Calculated properties

Within DFT-r2SCAN, Ni$_{3}$Nb$_{2}$Sb$_{3}$ in Imm2 is found to have an energy of formation of -0.34 eV/atom.
CsBiCl6 in R-3m was studied in r²SCAN+rVV10, where its energy of formation equals -1.21 eV/atom.
Within DFT-r2SCAN, TiCu$_{2}$Cs$_{2}$Se$_{4}$ in P4$_{2}$/mcm is found to have an energy of formation of -1.14 eV/atom.
In experiments on Rh2O3 (phase not stated), the formation enthalpy is -383 kJ/mol, or -0.7939 eV/atom (298 K). Rh2O3 in P21/m was studied in DFT-r2SCAN, where its energy of formation equals -0.72 eV/atom.
NiSr$_{2}$O$_{3}$Cl in P4/nmm was studied in r²SCAN+rVV10, where its energy of formation equals -2.42 eV/atom.
Li$_{2}$BrCl in P$\bar{4}$m2 was studied in DFT-PBE, where its energy of formation equals -1.72 eV/atom.
Within DFT-r2SCAN, CsH$_{2}$P$_{3}$O$_{9}$ in P1 is found to have an energy of formation of -2.06 eV/atom.
Cu$_{3}$CaS$_{4}$ in P$\bar{3}$m1 was studied in DFT-r2SCAN, where its energy of formation equals -0.66 eV/atom.
Au$_{3}$Fe$_{4}$CaO$_{12}$ in Im$\bar{3}$ was studied in r²SCAN+U, where its energy of formation equals -1.30 eV/atom.
Tl2BeSnTe4 in I-42m was studied in DFT-HSE06, where its energy of formation equals -0.33 eV/atom.
Within DFT-r2SCAN, NaAg3In2 in P6mm is found to have an energy of formation of -0.12 eV/atom.
Cs2NaGaF6 in C2/m was studied in DFT-r2SCAN, where its energy of formation equals -2.98 eV/atom.